DFT results

Pt1 Si1 Zn1 (space group Pnma); DFT (r2SCAN); V<sub>zz</sub> at the Pt nucleus: -19.5 ×10²¹ V/m²; Pt-site field-gradient asymmetry parameter: 0.16
Co1 Si1 Zr4 (space group P4/mcc); DFT (r2SCAN); mean spins by Hirshfeld partitioning (Co): 0.48 μB
B1 Ir2 Rh1 Sc1 (space group P4/mmm); DFT (r2SCAN); B quadrupolar coupling constant C<sub>Q</sub> (absolute value): 0.294 MHz; highest-frequency B NQR line: 0.147 MHz
O6 Rh1 Sr2 Zn1 (space group R-3); DFT (r2SCAN); Θ<sub>CW</sub>: -182 K
Ba6SnNb4O18 (space group R-3m), O vacancy, site 18h at 0.16 0.84 0.53, in the growth that favours it most; r²SCAN with HSE06 band edges (remark: further charges may be stable); defect formation enthalpy with the Fermi energy at midgap: -0.41 eV
Au1 Cu1 Pd1 Ti1 (space group I-4m2), 197Au Mössbauer spectroscopy; DFT (r2SCAN); Au quadrupole splitting: -1.32 mm/s; V<sub>zz</sub> at the Au nucleus: -12.4 ×10²¹ V/m²; Au-site field-gradient asymmetry parameter: 0.00
perovskite ZnGeO<sub>3</sub> (space group Pnma), p-type transport; HSE06 with spin–orbit coupling; Seebeck coefficient α for a doping density of 1e+18/cm³ at 900 K: 858 μV/K; Seebeck coefficient α for a doping density of 1e+19/cm³ at 900 K: 660 μV/K; Seebeck coefficient α for a doping density of 1e+20/cm³ at 900 K: 462 μV/K; Seebeck coefficient α for a doping density of 1e+21/cm³ at 900 K: 265 μV/K
Ba2 Ga1 Pt1 (space group R3m); r²SCAN+rVV10; DOS at the Fermi level (SOC included): 0.85 per eV per atom